At the r²SCAN+U level, CrVMoO₇ [P1̄] shows a largest local moment of 2.34 μ_B, a spontaneous magnetization of 0.00 T and an energy change from FM to the most stable non-FM ordering of -5 meV per magnetic atom.